Calculated properties

r²SCAN predicts that the (116) surface of TiSi₂ in I4₁/amd, tetragonal (remark: on (116), next to Si and Ti) has an energy of H2's fragments side by side in r2SCAN of -0.63 eV.
r²SCAN predicts that AlFe₆Nb₄Si in P3̄m1, trigonal has an energy of formation of -0.27 eV/atom.
r2SCAN+rVV10 gives CaSnTe2 in P4/mmm a density of 5.35 g/cm³, an energy above competing phases of 10 meV/atom and a cohesive energy of 3.75 eV/atom.
PBE0 gives NaCl-type BaO an energy of formation of -2.59 eV/atom. Experimentally, it has a formation enthalpy of -548 kJ/mol (298.15 K).
r²SCAN gives Nd2O3 in P-3m1 a bulk modulus of 135 GPa. Measurements on it find a bulk modulus of 135.6 GPa (A-type hexagonal, 298 K, EDXRD).
r²SCAN gives V₁₇Si₄₀ in C222, orthorhombic a computed band gap of 0.00 eV.
r2SCAN+rVV10 predicts that NbTaSi₄ in P6₂22, hexagonal has a net moment of 0.00 μB/atom.
r2SCAN+rVV10 predicts that Zn₃PbLi₂O₆ in P31m, trigonal has a volume of 11.9 Å³/atom.